Simulation summary

[PBEsol] cubic HfPtNiIn(110) surface [F-43m, cubic], 11.3 Å slab: calculated band-gap energy = 0.00 eV
[r2SCAN] rhombohedral NaLuO2(10-10) surface [R-3m, rhombohedral], 5.7 Å slab: surface formation energy = 2.14 J m-2